First-principles data

amorphous InGaZnO4 (cooled at 3 K/ps), Zn atom (bonded to 4 O; 3.52 Å from the defect) at an O vacancy holding two H (charge 0; as two H on metals; the missing O was bonded to 2 In and 1 Zn; nearest metals In at 2.0 Å, In at 2.1 Å, Zn at 2.2 Å, Ga at 2.9 Å and Zn at 3.3 Å) by DFT (r2SCAN) (remark: not checked against measurements; a learned potential made the glass; with the core hole its sign may differ) -> initial-state ΔBE(Zn 1s) vs. the Zn mean in the defect-free film -0.05 eV, initial-state contribution to the Zn 1s binding energy shift, referenced to the same atom with no defect present -0.11 eV